Simulation summary

Crystal & Space group & System & Theory & Remark & Substitutional energy [eV] \\
\hline
GaAl3N2P2 & Cm & C substituting for N (next to 3 Al and 1 Ga), 1 in 8 & PET-OMat-S (machine-learned potential) & - & 2.1 \\
In4GaAlSb6 & Pmm2 & Cd atom occupying an In lattice site (CdIn) (site 2 of 4), 1 out of 8 & DFT (LDA) & doubtful: it includes the strain energy of another functional's geometry & 0.0 \\